DFT results

Task: estimate the MS2 result for GaAl2P3 in I-4m2 (remark: doubtful: it includes the strain energy of another functional's geometry).
Answer: enthalpy of formation -0.6 eV per atom